{"formula": "an O vacancy holding one H in amorphous In-Sn oxide (In:Sn = 9:1)", "xc": "hybrid DFT (HSE06)", "remark": "a learned potential made the glass; not checked against measurements", "standard deviation among sites of the energy per H to fill the vacancy from gaseous H2, empty vacancy at q = 0, filled vacancy at q = +1, Fermi level at the conduction band edge [eV]": 0.29, "standard deviation among sites of the energy per H to fill the vacancy from gaseous H2, empty vacancy at q = +2, filled vacancy at q = +1, Fermi level at the conduction band edge [eV]": 0.34}